Simulation summary

[r²SCAN] 2H-Se₂W, Mo_W center, 2H, expt. lattice, 0 charge state (remark: such values missed their lab check, which had only other elements): initial-state E_B(defective) − E_B(pristine) for Se 3d, averaged over 6 atoms 2.5 Å from the defect center = -0.01 eV, initial-state E_B(defective) − E_B(pristine) for W 4f, averaged over 6 atoms 3.3 Å from the defect center = 0.01 eV, initial-state E_B(defective) − E_B(pristine) for Se 3d, averaged over 3 atoms 4.1 Å from the defect center = 0.00 eV